Calculated properties

[r2SCAN meta-GGA] RhCo₃Ni₂ [P3m1, #156], (112̄0) slab, film thickness 5.1 Å: net spin moment = 1.4 Bohr magnetons per atom